Calculated properties

When Y₆Mg₃Zn in P2₁/m is calculated with r2SCAN meta-GGA, the V_zz at the Zn nucleus is 1.17 ×10²¹ V/m², the quadrupole asymmetry parameter for zinc is 0.23, the unsigned quadrupole coupling constant (QCC) of Zn is 3.44 MHz and the highest NQR transition frequency for Zn is 1.02 MHz.
When RbTlAs₂O₆ in C2/c is calculated with r2SCAN meta-GGA, the V_zz at the Rb nucleus is 3.34 ×10²¹ V/m², the quadrupole asymmetry parameter for rubidium is 0.51, the unsigned quadrupole coupling constant (QCC) of Rb is 10.8 MHz, the highest NQR transition frequency for Rb is 5.62 MHz, the V_zz at the Tl nucleus is -2.64 ×10²¹ V/m² and the quadrupole asymmetry parameter for thallium is 0.02.